Simulation summary

| compound | symmetry | system | method | surface energy γ [J/m²] |
|---|---|---|---|---|
| Ta5Nb2Co6 | R-3m | (10-11) slab, thickness t = 12.6 Å | r2SCAN | 3.15 |